Simulation summary

compound & symmetry & method & average distance from the Cs site to its 17 nearest neighbors [Å] \\
\hline
CsKPdO2 & C2/m & r2SCAN & 3.339 \\